Computed values

| crystal | space group | system | functional | remark | result | expt. |
|---|---|---|---|---|---|---|
| La4Pd3O8 | I4/mmm | +1.6% biaxial strain in the (001) plane | MACE-MPA-0 (machine-learned potential) | - | wavenumber of the lowest-lying optical phonon at the Brillouin zone centre (negative if imaginary) -49.23 cm⁻¹ | - |
| monoclinic NbBiSr2O6 | #12 | - | DFT-PBEsol | - | enthalpy of formation -2.54 eV per atom | - |
| rhombohedral ZrTe2 | #166 | under uniaxial strain of -2.4% in the [11-20] direction | HSE06+D3(BJ) | - | wavenumber of the lowest-lying optical phonon at the Brillouin zone centre (negative if imaginary) 104.0 cm⁻¹ | - |
| orthorhombic Sc2Se3 | #62 | - | r²SCAN+D3(BJ)-ATM | - | cell volume per atom 21.3 Å3/atom | - |
| hexagonal BaSrNI | #187 | - | PET-OMat-S (machine-learned potential) | - | wavenumber of the lowest-lying optical phonon at the Brillouin zone centre (negative if imaginary) 30.93 cm⁻¹; isotropic average of the lattice thermal conductivity tensor at 300 K 1.323 W/m-K; in-plane (⊥ c) lattice thermal conductivity at 300 K 1.607 W/m-K; κL,c(300 K) 0.755 W/m-K; Tr(κL)/3 at 300 K with zero isotopic mass variance 1.324 W/m-K | - |
| rhombohedral BiAl2NaO6 | #146 | constrained to the NaTi2BiO6 lattice | r²SCAN+D3(BJ)-ATM | doubtful | total (electronic + ionic) dielectric constant 16.4 | - |
| monoclinic Sc3AsS2Se4 | #8 | under uniaxial strain of +2.25% in the [010] direction, other dimensions fixed | HSE06+D3(BJ) | - | calculated bandgap 1.43 eV | - |
| AuS2I | C2221 | - | rVV10 | - | enthalpy of formation -0.20 eV per atom | - |
| In2Al2P3As | P-4m2 | -1.5% uniaxial strain along [110] | GFN1-xTB (tight binding) | without LO-TO splitting | highest-frequency Γ mode without LO–TO splitting 373 cm⁻¹ | - |
| rhombohedral EuOH | #166 | -3% equibiaxial strain in (0001) | DFT-r2SCAN | - | wavenumber of the lowest-lying optical phonon at the Brillouin zone centre (negative if imaginary) 101.6 cm⁻¹ | - |
| tetragonal Ni2PdMn | #123 | - | PET-OMat-S (machine-learned potential) | - | cell volume per atom 12.6 Å3/atom | - |
| tetragonal Al2In2PAs3 | #115 | - | DFT-HSE06 | - | lattice parameter a 4.128 Å; unit cell dimension c 11.69 Å; density ρ 4.496 g/cc; average nearest-neighbour interatomic distance 2.502 Å; d_min(P–first shell) 2.547 Å; longest P bond length in the first coordination shell 2.547 Å | - |
| CaZrSb | P4/nmm | - | LAK | - | average DOS within approximately ±0.2 eV of the Fermi level 0.290 states/eV per atom | - |
| orthorhombic Mn2B2Si | #65 | -0.8% equibiaxial strain in (001) | WC | - | average DOS within approximately ±0.2 eV of the Fermi level 0.482 states/eV per atom | - |
| Pt3Pd3Ag3AlIn2 | Cmm2 | - | PET-OMat-S (machine-learned potential) | without LO-TO splitting | highest-frequency Γ mode without LO–TO splitting 268 cm⁻¹ | - |
| LaBi2O4Br | P4/mmm | - | DFT (LDA) | - | calculated smallest valence-to-conduction band gap at the same k-point 1.534 eV | - |
| trigonal Cd2YbSb2 | #164 | - | DFT-HSE06 | doubtful | calculated bandgap 0.57 eV | - |
| trigonal MoHf2SiC4 | #156 | - | DFT-HSE06 | - | calculated bandgap 0.00 eV | - |
| 33R-SiC | #160 | +1% equibiaxial strain in (11-20) | DFT-r2SCAN | - | calculated bandgap 2.24 eV | unstrained SiC (33R, R3m): band gap 3.0 eV |
| trigonal In2Cu2Co | #156 | under an applied pressure of 16 GPa | mBEEF | - | cell volume per atom 14.5 Å3/atom | - |
| cubic Sn6SiO8 | #216 | - | r²SCAN+rVV10 | doubtful: it includes the strain energy of another functional's geometry | enthalpy of formation -1.77 eV per atom | - |
| Nb2Se5 | C2/m | - | DFT-r2SCAN | doubtful: it relaxed to a cell whose proportions differ from the given one's by over 8% | cell volume per atom 33.3 Å3/atom | - |
| LuHAt2 | P63/mmc | - | rev-vdW-DF2 | - | cell volume per atom 27.6 Å3/atom | - |
| tetragonal Sn2Ru | #140 | +0.8% equibiaxial strain in (100) | PET-OMat-S (machine-learned potential) | without LO-TO splitting | highest-frequency Γ mode without LO–TO splitting 209 cm⁻¹ | - |